First-principles data

CaB2C6 (Fmm2, No. 42) was studied in r2SCAN, where its density equals 2.17 g/cm³, its energy above competing phases equals 42 meV/atom and its cohesive energy equals 6.89 eV/atom. Ca3Pd4Si4 (Immm, No. 71) was studied in r2SCAN, where its density equals 5.50 g/cm³, its energy above competing phases equals 100 meV/atom, its cohesive energy equals 4.49 eV/atom and its states at Fermi level equals 0.47 per eV per atom. SrY2F8 (C2/m, No. 12) was studied in r2SCAN, where its density equals 4.93 g/cm³, its energy above competing phases equals 33 meV/atom and its cohesive energy equals 5.95 eV/atom. BaIn2Sb4 (Pnma, No. 62) was studied in r2SCAN+rVV10, where its density equals 6.22 g/cm³, its energy above competing phases equals 1 meV/atom and its cohesive energy equals 3.17 eV/atom. Measurements on it find a density of 6.327 g/cm³ (orthorhombic, calculated from lattice parameters). Within r2SCAN, MgIn2GeN4 (Pc) is found to have a density of 5.87 g/cm³, an energy above competing phases of 12 meV/atom and a cohesive energy of 4.10 eV/atom. Within r2SCAN+rVV10, Cd3AsI3 (Pnma, No. 62) is found to have a density of 5.59 g/cm³, an energy above competing phases of 20 meV/atom and a cohesive energy of 2.13 eV/atom. NaCl-type GaP was studied in r2SCAN, where its density equals 4.99 g/cm³, its energy above competing phases equals 496 meV/atom, its cohesive energy equals 3.14 eV/atom and its states at Fermi level equals 0.53 per eV per atom. In the lab, GaP (F-43m) shows a cohesive energy of 163 kcal/mol, or 3.53 eV per atom (four-coordinate structure). In the lab, GaP (cubic -43m, F-43m) shows a density of 4130 kg/m³. ScTi2N3 (Immm) was studied in r2SCAN, where its density equals 5.05 g/cm³, its energy above competing phases equals 18 meV/atom, its cohesive energy equals 6.63 eV/atom and its states at Fermi level equals 0.34 per eV per atom.